DFT results

In the lab, MgCrO4·5H2O (P-1) shows a density of 1.954 g/cm³ (triclinic, from specific gravity).
Task: estimate the r2SCAN+rVV10 result for MgCrO4·5H2O (P-1).
Answer: theoretical density 2.08 g/cm^3, energy relative to competing phases -9 meV per atom and atomization energy per atom 4.03 eV atom⁻¹